Simulation summary

| Compound | Symmetry | System | Theory | Remark | Surface formation energy [J m-2] |
|---|---|---|---|---|---|
| Sc-Ru-Co compound Sc6RuCo | I4/mmm | (100) surface plane, thickness t = 11.1 Å | HSE06 hybrid DFT | doubtful: it includes the strain energy of another functional's geometry | 1.43 |
| zirconium tin oxide ZrSnO4 | C2/c | (010) surface plane, thickness t = 10.6 Å | SevenNet-0+D3(BJ) (machine-learned potential) | - | 0.99 |
| titanium gold gallium carbide Ti4AuGaC2 | P-6m2 | (11-20) surface plane, thickness t = 7.6 Å | DFT (PBEsol) | - | 2.41 |
| barium calcium copper oxide BaCaCuO3 | C2/m | (100) surface plane, thickness t = 6.2 Å | SevenNet-l3i5 (machine-learned potential) | - | 0.49 |
| Rh-Pt-Zn compound RhPt2Zn | R-3m | (10-10) surface plane, thickness t = 7.9 Å | HSE06 hybrid DFT | doubtful: it includes the strain energy of another functional's geometry | 1.78 |
| Ti2CSb | P63/mmc | (10-10) surface, 5.6 Å film | DFT (PBEsol) | - | 2.40 |
| yttrium gallium telluride Y6GaTe5 | C2/m | (010) surface plane, thickness t = 19.2 Å | MS1 | doubtful: it includes the strain energy of another functional's geometry | 0.62 |
| PtCu2 | I41/amd | (001) surface, 11.1 Å film | SevenNet-0 (machine-learned potential) | - | 1.72 |
| PtAu3 | P-6m2 | (11-20) surface, 7.0 Å film | HISS | doubtful: it includes the strain energy of another functional's geometry | 1.26 |
| Ba-La-Co compound BaLa2Co | R-3m | (11-20) surface plane, thickness t = 6.0 Å | r2SCAN meta-GGA | - | 0.56 |
| InGa3N2Sb2 | R3m | (11-20) surface, 9.5 Å film | HSE06 hybrid DFT | doubtful: it includes the strain energy of another functional's geometry | -0.17 |
| scandium nickel phosphide ScNiP | Pnma | (001) surface plane, thickness t = 14.0 Å | HSE06 hybrid DFT | doubtful: it includes the strain energy of another functional's geometry | 2.17 |
| platinum arsenide PtAs | P6_3/mmc | (10-10) surface plane, thickness t = 6.7 Å | HISS | doubtful: it includes the strain energy of another functional's geometry | 0.63 |
| MgInBr3 | Pnma | (010) surface, 5.9 Å film | r2SCAN+rVV10 | doubtful: it includes the strain energy of another functional's geometry | 0.29 |
| Sc6Ga2N | Fm-3m | (111) surface, 20.1 Å film | SOGGA | doubtful: it includes the strain energy of another functional's geometry | 1.50 |
| layered hexagonal MoMgN2(11-20) | - | thickness t = 4.3 Å | r2SCAN+D3(BJ) | - | 3.58 |
| Al2MgGeN4(100) | I-42m | thickness t = 11.3 Å | r2SCAN-L | doubtful: it includes the strain energy of another functional's geometry | 3.71 |
| Au-Cu compound Au6Cu5 | Immm | (001) surface plane, thickness t = 11.8 Å | EAM (force field) | - | 1.34 |
| titanium silicide Ti2Si | P-62m | (10-10) surface plane, thickness t = 5.9 Å | DFT-LDA | doubtful: it includes the strain energy of another functional's geometry | 2.70 |
| strontium lanthanum oxide SrLaO4 | Cm | (010) surface plane, thickness t = 6.1 Å | HISS | doubtful: it includes the strain energy of another functional's geometry | 0.73 |
| Ta-Mo-Cr compound Ta3Mo4Cr | P4/mmm | (110) surface plane, thickness t = 4.5 Å | SevenNet-0 (machine-learned potential) | - | 2.42 |
| NbFe4B2 | Cmmm | (100) surface, 6.7 Å film | HSE06 hybrid DFT | doubtful: it includes the strain energy of another functional's geometry | -1.02 |
| MgY4Zn2Al | R-3m | (10-10) surface, 4.4 Å film | r2SCAN+D3(BJ)-ATM | - | 1.30 |
| YMnFeGe2 | I-4m2 | (100) surface, 7.8 Å film | r2SCAN+rVV10 | doubtful: it includes the strain energy of another functional's geometry | 1.84 |
| Fe-Co-Ni compound FeCoNi2 | P-3m1 | (11-20) surface plane, thickness t = 7.4 Å | PET-OMat-S (machine-learned potential) | - | 2.43 |
| Co-Ni compound CoNi | P-3m1 | (10-11) surface plane, thickness t = 4.1 Å | EAM (force field) | - | 3.78 |
| WP2 | Cmc21 | (100) surface, 4.7 Å film | GAM | doubtful: it includes the strain energy of another functional's geometry | 2.22 |
| Y-Pd-Cu-Zn compound Y4PdCu2Zn | R-3m | (11-20) surface plane, thickness t = 7.3 Å | r2SCAN meta-GGA | - | 1.19 |
| ZrNb2CN2 | P-3m1 | (10-10) surface, 5.5 Å film | DFT (PBEsol) | - | 2.72 |
| Sc-Au-Ga compound Sc4AuGa3 | P4/mmm | (110) surface plane, thickness t = 4.7 Å | HSE06 hybrid DFT | doubtful: it includes the strain energy of another functional's geometry | 1.25 |
| lithium copper oxide Li5CuO4 | C2/m | (100) surface plane, thickness t = 6.7 Å | HSE06 hybrid DFT | - | 1.53 |
| Po(10-10) | R-3m | thickness t = 8.2 Å | r2SCAN meta-GGA | doubtful | 0.11 |